First-principles data

[r²SCAN with HSE06 band edges] 4H-SiC [#186], substitutional Na on the C site, Wyckoff 2b site with 4 Si neighbours, mean distance 1.88 Å, under the most favourable growth conditions, Δμ_Na = -0.14 eV and Δμ_C = -0.59 eV relative to the elemental phases (remark: not converged with the cell's size; not checked against measurements): charge-state +2 formation energy (EF at the VB maximum) = 5.38 eV, charge-state -1 formation energy (EF at the VB maximum) = 11.87 eV, charge-state -2 formation energy (EF at the VB maximum) = 15.30 eV
[r²SCAN with HSE06 band edges] α-Si3N4 [P31c], Sr on Si's site, on the 6c site with 4 N neighbours at a mean 1.74 Å, in the growth that favours it most, with chemical potentials relative to the elements of -2.25 eV for Sr and -1.6 eV for Si (remark: not converged with the cell's size; an unsure finite-size correction; not checked against measurements): charge-state +4 formation energy (EF at the VB maximum) = 4.39 eV, charge-state +3 formation energy (EF at the VB maximum) = 3.97 eV
[r²SCAN with HSE06 band edges] ZrO2 [Pca21], B on O's site, on the 4a site with 4 Zr + 3 O neighbours at a mean 2.35 Å, in the growth that favours it most, with chemical potentials relative to the elements of -1.37 eV for B and -5.37 eV for O (remark: not checked against measurements): charge-state +3 formation energy (EF at the VB maximum) = -6.67 eV, charge-state +2 formation energy (EF at the VB maximum) = -2.77 eV, charge-state +1 formation energy (EF at the VB maximum) = 0.91 eV, charge-state -1 formation energy (EF at the VB maximum) = 9.40 eV, charge-state -2 formation energy (EF at the VB maximum) = 13.57 eV, charge-state -3 formation energy (EF at the VB maximum) = 17.67 eV
[r²SCAN with HSE06 band edges] ferroelectric orthorhombic HfO2, interstitial Si, growth conditions chosen to minimise the dopant's formation energy, Si chemical potential 0 eV referenced to the element (remark: a lower state may be missing; an unsure finite-size correction; not checked against measurements): charge-state +4 formation energy (EF at the VB maximum) = -9.60 eV, formation energy with the Fermi level at midgap = 2.57 eV
[r²SCAN with HSE06 band edges] rutile TiO2 [#136], substitutional Zn on the Ti site, growth conditions chosen to minimise the dopant's formation energy, chemical potentials of -2.35 eV (Zn) and -7.76 eV (Ti) referenced to the elements (remark: not checked against measurements): charge-state +1 formation energy (EF at the VB maximum) = 3.14 eV, charge-state -2 formation energy (EF at the VB maximum) = 4.32 eV, formation energy with the Fermi level at midgap = 0.94 eV
[r²SCAN+rVV10 with HSE06 band edges + a polaron self-interaction correction] hexagonal BN, substitutional K on the B site, growth conditions chosen to minimise the dopant's formation energy, chemical potentials of 0 eV (K) and -1.77 eV (B) referenced to the elements (remark: not checked against measurements): charge-state -1 formation energy (EF at the VB maximum) = 9.21 eV
[r²SCAN with HSE06 band edges] C [Fd-3m], Se on C's site, in the growth that favours it most, with chemical potentials relative to the elements of 0 eV for Se and 0.12 eV for C (remark: not converged with the cell's size; the defect may not keep this charge in a larger cell; not checked against measurements): charge-state -2 formation energy (EF at the VB maximum) = 25.89 eV
[r²SCAN with HSE06 band edges] HfZrO4 [P21], interstitial As, an ordered alloy, in the growth that favours it most, with chemical potentials relative to the elements of 0 eV for As (remark: a lower state may be missing; the guest may have taken a host atom's site; not checked against measurements): charge-state -3 formation energy (EF at the VB maximum) = 18.23 eV
[r²SCAN with HSE06 band edges] sinoite (Si2ON2), substitutional P on the O site, growth conditions chosen to minimise the dopant's formation energy, chemical potentials of -0.11 eV (P) and -4.54 eV (O) referenced to the elements (remark: not converged with the cell's size; not checked against measurements): charge-state +1 formation energy (EF at the VB maximum) = 1.38 eV, charge-state 0 formation energy (EF at the VB maximum) = 2.53 eV, charge-state -1 formation energy (EF at the VB maximum) = 5.59 eV, formation energy with the Fermi level at midgap = 2.28 eV